Calculated properties

## YOs₂Si₂ in I4/mmm
optB86b-vdW results
density of states within about 0.4 eV of the Fermi level: 0.549 states/eV per atom

## SrIrRh2In4 in C2/m
r2SCAN results
density of states within about 0.4 eV of the Fermi level: 0.488 states/eV per atom

## Pt₂PdAl in P4/mbm, neutral antisite platinum on the palladium sublattice, 32-atom cell
HSE03 results
density of states within about 0.4 eV of the Fermi level: 0.494 states/eV per atom

## Ag₂SnSb in P2₁/m
rev-vdW-DF2 results
density of states within about 0.4 eV of the Fermi level: 0.374 states/eV per atom

## Ti5Ni5Ge6 in Pm, neutral Ge-on-Ni antisite (site 2 of 4), 32-atom cell
HSE06 results
density of states within about 0.4 eV of the Fermi level: 0.380 states/eV per atom

## Co₃In₂O₈ in C2/m, neutral indium vacancy, 26-atom cell
PBEsol results
density of states within about 0.4 eV of the Fermi level: 0.560 states/eV per atom
spin polarisation near the Fermi level: -50.43 %
net spin moment of the cell: 4.964 μB
largest spin moment on one atom: 0.648 μB

## Mo₃Al₈ in C2/m, substitutional iron impurity at the molybdenum site (12-fold site), 1 in 9
r2SCAN+rVV10 results
density of states within about 0.4 eV of the Fermi level: 0.187 states/eV per atom
spin polarisation near the Fermi level: 7.67 %
net spin moment of the cell: 1.987 μB
largest spin moment on one atom: 2.213 μB

## Sc₁₀In₃Te₃ in P-62m, substitutional gallium impurity at the indium site, 1 in 6
HSE06 results
density of states within about 0.4 eV of the Fermi level: 0.577 states/eV per atom